Relaxed structures from a DFT study of the reaction NiCp(NO)* → Ni(NO)* + (Cp)* on Ni/Si-terminated NiSi(111) precovered with 2.6 N(CH3)2 per nm²

They can include metastable forms and reference structures, such as a clean host or a free molecule. Learned potentials proposed many of the starting structures, and made any amorphous part.

A slab (C6H18N3Ni42Si48), relaxed in rev-vdW-DF2 with the first 51 atoms held:
117
Lattice="12.2077 0 0 -3.6401 9.4845 0 0 0 25" pbc="T T F"
Si 10.925 0.632 6
Si 5.643 3.794 6
Si 0.36 6.955 6
Ni 10.224 2.833 6.214
Ni 4.942 5.995 6.214
Ni -0.341 9.156 6.214
Si 5.426 0.475 6.349
Si 0.144 3.637 6.349
Si 7.069 6.798 6.349
Si 1.746 1.488 6.425
Si 8.671 4.65 6.425
Si 3.389 7.811 6.425
Ni 3.874 2.291 6.56
Ni -1.409 5.453 6.56
Ni 5.516 8.614 6.56
Si 8.455 1.331 6.774
Si 3.172 4.492 6.774
Si -2.11 7.654 6.774
Ni 6.365 2.25 7.511
Ni 1.083 5.412 7.511
Ni 8.008 8.573 7.511
Ni -0.119 1.743 7.78
Ni 6.806 4.905 7.78
Ni 1.523 8.066 7.78
Si 9.998 2.662 8.517
Si 4.716 5.824 8.517
Si -0.567 8.985 8.517
Ni 2.372 1.702 8.731
Ni 9.297 4.863 8.731
Ni 4.015 8.025 8.731
Si 6.102 0.357 8.942
Si 4.499 2.505 8.866
Si 0.82 3.518 8.942
Si -0.783 5.667 8.866
Si 7.745 6.68 8.942
Si 6.142 8.828 8.866
Ni 8.229 1.16 9.077
Ni 2.947 4.321 9.077
Ni -2.336 7.483 9.077
Si 0.603 0.2 9.291
Si 7.528 3.361 9.291
Si 2.246 6.522 9.291
Ni 10.721 1.119 10.028
Ni 5.438 4.28 10.028
Ni 0.156 7.441 10.028
Ni 4.236 0.612 10.296
Ni -1.046 3.773 10.296
Ni 5.879 6.934 10.296
Si 2.147 1.531 11.033
Si 9.072 4.692 11.033
Si 3.789 7.854 11.033
Ni 6.737 0.574 11.221
Ni 1.43 3.721 11.238
Ni 8.362 6.902 11.232
Si 8.869 1.395 11.405
Si 3.579 4.513 11.42
Si -1.703 7.676 11.428
Si 6.819 8.707 11.444
Si 5.188 2.374 11.488
Si -0.122 5.539 11.474
Ni -3.251 9.48 11.536
Ni 7.316 3.183 11.562
Ni 2.033 6.335 11.572
Si 6.622 5.387 11.748
Si -0.358 2.223 11.799
Si 1.337 8.56 11.775
Ni 4.485 6.308 12.627
Ni 9.686 3.181 12.664
Ni -0.844 9.419 12.697
Ni 3.287 2.585 12.835
Ni 4.94 8.915 12.798
Ni -1.995 5.828 12.874
Si 6.601 0.309 13.618
Si 1.264 3.425 13.626
Si 8.157 6.594 13.612
Ni 5.776 2.54 13.725
Ni 0.48 5.686 13.679
Ni 7.388 8.858 13.66
Si 0.862 0.317 13.812
Si 9.445 1.208 13.917
Ni 6.416 5.012 13.889
Si 2.582 6.408 13.92
Ni -0.601 1.97 14.001
Si 4.223 4.354 13.975
Ni 1.174 8.207 13.951
Si 4.28 0.935 14.217
Si -1.09 4.168 14.225
Si -0.999 7.461 14.202
Si 5.816 7.291 14.304
Si 7.874 3.189 14.382
N -1.535 7.611 15.867
H 9.864 5.655 15.977
N 5.54 7.382 16.025
N 8.182 3.432 16.098
H 2.891 0.062 16.197
H 4.039 5.902 16.209
H 9.766 2.054 16.344
H 6.692 4.923 16.258
H 7.099 8.785 16.27
C -2.325 6.599 16.542
H 8.834 6.933 16.673
C -1.412 8.81 16.677
C 4.494 6.721 16.784
H -2.398 9.288 16.846
C 9.05 2.634 16.944
C 7.282 4.249 16.899
C 6.297 8.307 16.853
H 3.691 7.429 17.069
H 5.643 9.106 17.253
H 6.578 3.621 17.481
H -1.905 6.394 17.545
H 8.464 1.929 17.567
H 9.632 3.284 17.626
H 7.854 4.872 17.612
H 4.912 6.288 17.713
H 6.747 7.778 17.715
H -0.979 8.561 17.663
